Crystal	Space group	Theory	Result
Y2Zr2N3	C2/m	r2SCAN	absorption of a small sphere in water (400 to 700 nm) 23 μm²/μm³; absorption of a small sphere in water (700 to 1350 nm) 8.2 μm²/μm³
K3EuSi3O8(OH)2	Pnma	r2SCAN shifted to the HSE06 gap	refractive index at 589 nm (along a) 1.56; refractive index at 589 nm (along b) 1.53; refractive index at 589 nm (along c) 1.54
ZnCr(BO3)2	R-3	r2SCAN+U	electrons per atom (filled shells, Zn 3d) 9.9; band centre from the valence band top (filled shells, Zn 3d) -4.26 eV; electrons per atom (filled shells, Cr 3d) 3.9; band centre from the valence band top (filled shells, Cr 3d) -3.08 eV; electrons per atom (filled shells, B 2p) 1.0; band centre from the valence band top (filled shells, B 2p) -5.23 eV
BaZn2	Imma	r2SCAN	resistivity times mean free path along worst axis 26.3 ×10⁻¹⁶ Ω m²
YMgZn11	C2/m	r2SCAN	mean Bader basin volume (Y) 16.6 Å³; mean Bader basin volume (Mg) 5.6 Å³; mean Bader basin volume (Zn) 16.5 Å³
PbInNpCl6	P-31c	r2SCAN+rVV10	energy above hull 107 meV/atom; cohesive energy 3.79 eV/atom; density 4.31 g/cm³; formation energy with spin-orbit coupling -1.671 eV/atom
cerium antimonide	P4/mmm	r2SCAN+rVV10	density 7.56 g/cm³
Y6As2TeS3	C2/m	r2SCAN	states at the Fermi level 0.32 per eV per atom
Pt3Au5	P2/m	r2SCAN	reflectance (450 nm) 57 %; reflectance (550 nm) 65 %; reflectance (633 nm) 69 %; reflectance (650 nm) 69 %
C9H14O3	P-1	r2SCAN+rVV10	elastic constant (C11) 21.5 GPa; elastic constant (C12) 10.4 GPa; elastic constant (C13) 7.2 GPa; elastic constant (C22) 21.1 GPa; elastic constant (C23) 11.7 GPa; elastic constant (C33) 22.1 GPa
cubic Laves phase EuPt2	-	r2SCAN	mean Bader basin volume (Eu) 17.6 Å³; mean Bader basin volume (Pt) 20.2 Å³
HfTi5N4	C2/m	HSE06	calculated band gap 0.00 eV
Y3Al3Cr2O12	Ia-3d	r2SCAN+U	volume 11.2 Å³/atom
Sc4GeN2S	P-6m2	r2SCAN	states at the Fermi level 0.29 per eV per atom
CaMgIn	I4/mmm	r2SCAN	field gradient Vzz (Ca) -0.24 ×10²¹ V/m²; field gradient's asymmetry (Ca) 0.00; quadrupole coupling size (Ca) 0.238 MHz; highest NQR line (Ca) 0.051 MHz; field gradient Vzz (Mg) 0.89 ×10²¹ V/m²; field gradient's asymmetry (Mg) 0.47
Ti3Cu2Zn3	Immm	r2SCAN	largest spin moment within a sphere 0.85 μB